Simulation summary

Q: What does rVV10 give for C$_2$H$_7$ClN$_4$O$_4$Se [P$\bar{1}$]?
A: The shear modulus (VRH average) is 6.53 GPa, the E$_{VRH}$ is 17.44 GPa and the Poisson's ratio from the Hill-averaged bulk and shear moduli is 0.335.

Q: What does PET-OMat-S (machine-learned potential) give for Nb5TiC3N3 [P3m1]?
A: The shear modulus (VRH average) is 134.9 GPa, the E$_{VRH}$ is 347.2 GPa, the elastic stiffness coefficient c$_{11}$ is 470.4 GPa, the elastic stiffness coefficient c$_{12}$ is 161.7 GPa, the elastic stiffness coefficient c$_{13}$ is 136.3 GPa and the elastic stiffness coefficient c$_{33}$ is 646.3 GPa.

Q: What does MACE-MPA-0 (machine-learned potential) give for Pd$_2$AgCu$_3$ [I4/mmm] (I4/mmm-ordered, unlike-pair fraction 67%)?
A: The shear modulus (VRH average) is 28.95 GPa, the E$_{VRH}$ is 80.81 GPa, the Γ-point frequency of the computational cell's topmost phonon branch is 209.5 1/cm, the configurational energy (P4/mmm ordering taken as zero) is -4.879 meV atom⁻¹, the Poisson's ratio from the Hill-averaged bulk and shear moduli is 0.396 and the longitudinal acoustic velocity (polycrystalline average) is 4.099 km/s.

Task: estimate the MACE-MPA-0 (machine-learned potential) result for Nb4MnRu [Pmma].
Answer: shear modulus (VRH average) 65.02 GPa, E$_{VRH}$ 177.3 GPa, Γ-point frequency of the computational cell's topmost phonon branch 261.4 1/cm, configurational energy (Pmmn ordering taken as zero) 8.370 meV atom⁻¹, Poisson's ratio from the Hill-averaged bulk and shear moduli 0.363 and longitudinal acoustic velocity (polycrystalline average) 5.802 km/s

Q: What does r2SCAN give for CsSnSbBr6 [P312]?
A: The shear modulus (VRH average) is 2.16 GPa, the E$_{VRH}$ is 6.05 GPa, the elastic stiffness coefficient c$_{11}$ is 17.45 GPa, the elastic stiffness coefficient c$_{12}$ is 13.98 GPa and the elastic stiffness coefficient c$_{13}$ is 8.55 GPa.

Task: estimate the PET-OMat-S (machine-learned potential) result for LaRu$_2$FeO$_6$ [R3].
Answer: shear modulus (VRH average) 43.94 GPa, E$_{VRH}$ 121.3 GPa, elastic stiffness coefficient c$_{11}$ 262.8 GPa, elastic stiffness coefficient c$_{12}$ 169.3 GPa, elastic stiffness coefficient c$_{13}$ 136.9 GPa and elastic stiffness coefficient c$_{33}$ 173.9 GPa

Q: What does Stillinger-Weber (force field) give for HgZn$_3$STe$_3$ [R3m]?
A: The shear modulus (VRH average) is 22.13 GPa, the E$_{VRH}$ is 59.48 GPa, the elastic stiffness coefficient c$_{11}$ is 96.07 GPa, the elastic stiffness coefficient c$_{12}$ is 51.06 GPa, the elastic stiffness coefficient c$_{13}$ is 44.95 GPa and the elastic stiffness coefficient c$_{33}$ is 97.47 GPa.

Q: What does MACE-MPA-0 (machine-learned potential) give for Hf$_2$NbMn$_3$ [R$\bar{3}$m]?
A: The shear modulus (VRH average) is 59.38 GPa, the E$_{VRH}$ is 159.7 GPa, the elastic stiffness coefficient c$_{11}$ is 253.2 GPa, the elastic stiffness coefficient c$_{12}$ is 105.9 GPa, the elastic stiffness coefficient c$_{13}$ is 132.2 GPa and the elastic stiffness coefficient c$_{33}$ is 310.4 GPa.

Q: What does MACE-MPA-0 (machine-learned potential) give for Nb5C4N [R-3m]?
A: The shear modulus (VRH average) is 137.3 GPa, the E$_{VRH}$ is 360.8 GPa, the elastic stiffness coefficient c$_{11}$ is 522.6 GPa, the elastic stiffness coefficient c$_{12}$ is 218.6 GPa, the elastic stiffness coefficient c$_{13}$ is 247.2 GPa and the elastic stiffness coefficient c$_{33}$ is 447.4 GPa.

Q: What does MACE-MPA-0 (machine-learned potential) give for Y$_3$LuTe$_2$SeS [Pm]?
A: The shear modulus (VRH average) is 35.52 GPa, the E$_{VRH}$ is 90.72 GPa, the Poisson's ratio from the Hill-averaged bulk and shear moduli is 0.277, the longitudinal acoustic velocity (polycrystalline average) is 4.191 km/s, the v$_t$ (polycrystal) is 2.328 km/s and the θ$_D$ from the mean sound velocity is 262.0 K.

Task: estimate the MACE-MPA-0 (machine-learned potential) result for CoAu5In2 [Pmm2].
Answer: shear modulus (VRH average) 18.45 GPa, E$_{VRH}$ 52.38 GPa, Poisson's ratio from the Hill-averaged bulk and shear moduli 0.419, longitudinal acoustic velocity (polycrystalline average) 3.011 km/s, v$_t$ (polycrystal) 1.122 km/s and θ$_D$ from the mean sound velocity 144.6 K

Q: What does SevenNet-0 (machine-learned potential) give for In$_4$BPAs$_4$ [Imm2]?
A: The shear modulus (VRH average) is 16.04 GPa, the E$_{VRH}$ is 43.60 GPa, the Poisson's ratio from the Hill-averaged bulk and shear moduli is 0.359, the hardness (Vickers, empirical estimate) is 2.422 GPa, the longitudinal acoustic velocity (polycrystalline average) is 3.691 km/s and the v$_t$ (polycrystal) is 1.730 km/s.

Q: What does PET-OMat-S (machine-learned potential) give for Cu4ZnSn [P-1]?
A: The shear modulus (VRH average) is 26.09 GPa, the E$_{VRH}$ is 72.13 GPa, the Poisson's ratio from the Hill-averaged bulk and shear moduli is 0.382, the longitudinal acoustic velocity (polycrystalline average) is 3.991 km/s, the v$_t$ (polycrystal) is 1.743 km/s and the θ$_D$ from the mean sound velocity is 242.4 K.

Q: What does MACE-MPA-0 (machine-learned potential) give for cubic inverse perovskite Sr$_3$SiO?
A: The shear modulus (VRH average) is 35.58 GPa, the E$_{VRH}$ is 84.50 GPa, the elastic stiffness coefficient c$_{11}$ is 90.24 GPa, the elastic stiffness coefficient c$_{12}$ is 22.48 GPa, the elastic stiffness coefficient c$_{44}$ is 36.76 GPa and the Poisson's ratio from the Hill-averaged bulk and shear moduli is 0.188.

Q: What does MACE-MPA-0 (machine-learned potential) give for La$_2$Sc$_4$Sb$_2$S [Cm]?
A: The shear modulus (VRH average) is 21.54 GPa, the E$_{VRH}$ is 56.25 GPa, the Poisson's ratio from the Hill-averaged bulk and shear moduli is 0.306, the longitudinal acoustic velocity (polycrystalline average) is 3.875 km/s, the v$_t$ (polycrystal) is 2.050 km/s and the θ$_D$ from the mean sound velocity is 229.1 K.

Task: estimate the SevenNet-l3i5 (machine-learned potential) result for Sc$_2$FeAl$_4$Ga$_2$ [I4/mmm].
Answer: shear modulus (VRH average) 29.25 GPa, E$_{VRH}$ 79.47 GPa, elastic stiffness coefficient c$_{11}$ 138.5 GPa, elastic stiffness coefficient c$_{12}$ 66.92 GPa, elastic stiffness coefficient c$_{13}$ 65.16 GPa and elastic stiffness coefficient c$_{33}$ 175.1 GPa

Q: What does PET-OMat-S (machine-learned potential) give for CoNi$_4$Ru$_2$Al$_4$ [P3m1]?
A: The shear modulus (VRH average) is 48.39 GPa, the E$_{VRH}$ is 132.2 GPa, the elastic stiffness coefficient c$_{11}$ is 258.6 GPa, the elastic stiffness coefficient c$_{12}$ is 145.1 GPa, the elastic stiffness coefficient c$_{13}$ is 101.2 GPa and the elastic stiffness coefficient c$_{33}$ is 270.4 GPa.

Task: estimate the PET-MAD-S 1.6 (machine-learned potential) result for Nb$_3$Mo$_{13}$ [Amm2].
Answer: shear modulus (VRH average) 84.39 GPa, E$_{VRH}$ 216.2 GPa, Poisson's ratio from the Hill-averaged bulk and shear moduli 0.281, longitudinal acoustic velocity (polycrystalline average) 5.308 km/s, v$_t$ (polycrystal) 2.928 km/s and θ$_D$ from the mean sound velocity 384.8 K

Q: What does SevenNet-0 (machine-learned potential) give for MgAl$_2$N [P6$_3$/mmc] (remark: doubtful: it relaxed to a cell whose proportions differ from the given one's by over 8%)?
A: The shear modulus (VRH average) is 11.83 GPa, the E$_{VRH}$ is 33.88 GPa, the elastic stiffness coefficient c$_{11}$ is 141.0 GPa, the elastic stiffness coefficient c$_{12}$ is 113.5 GPa, the elastic stiffness coefficient c$_{13}$ is 56.59 GPa and the elastic stiffness coefficient c$_{33}$ is 80.71 GPa.

Q: What does GAM give for InSbS$_2$ [P4/mmm] (remark: doubtful: the k-mesh, or the interpolation on it, may be too coarse)?
A: The shear modulus (VRH average) is 14.94 GPa, the E$_{VRH}$ is 40.27 GPa, the elastic stiffness coefficient c$_{11}$ is 54.88 GPa, the elastic stiffness coefficient c$_{13}$ is 42.37 GPa and the elastic stiffness coefficient c$_{33}$ is 79.22 GPa.

Q: What does SevenNet-l3i5 (machine-learned potential) give for BaGeAs$_2$O$_8$ [C2/m]?
A: The shear modulus (VRH average) is 38.55 GPa, the E$_{VRH}$ is 94.76 GPa, the Poisson's ratio from the Hill-averaged bulk and shear moduli is 0.229, the longitudinal acoustic velocity (polycrystalline average) is 4.907 km/s, the v$_t$ (polycrystal) is 2.909 km/s and the θ$_D$ from the mean sound velocity is 390.5 K.

Q: What does LDA give for ordered GaTe$_{0.5}$Se$_{0.5}$ [P6$_3$mc]?
A: The shear modulus (VRH average) is 18.53 GPa, the E$_{VRH}$ is 46.33 GPa, the elastic stiffness coefficient c$_{11}$ is 87.04 GPa, the elastic stiffness coefficient c$_{12}$ is 22.73 GPa and the elastic stiffness coefficient c$_{13}$ is 12.14 GPa.

Q: What does rigid-ion Morse (force field) give for TiSiO$_4$ [P2$_1$]?
A: The shear modulus (VRH average) is 27.00 GPa, the E$_{VRH}$ is 34.31 GPa, the Poisson's ratio from the Hill-averaged bulk and shear moduli is -0.365, the longitudinal acoustic velocity (polycrystalline average) is 4.496 km/s, the v$_t$ (polycrystal) is 3.579 km/s and the θ$_D$ from the mean sound velocity is 428.8 K.

Task: estimate the r2SCAN result for KFeF$_6$ [R$\bar{3}$].
Answer: shear modulus (VRH average) 12.69 GPa, E$_{VRH}$ 32.15 GPa, elastic stiffness coefficient c$_{11}$ 44.35 GPa, elastic stiffness coefficient c$_{12}$ 14.06 GPa, elastic stiffness coefficient c$_{13}$ 9.53 GPa and elastic stiffness coefficient c$_{33}$ 51.86 GPa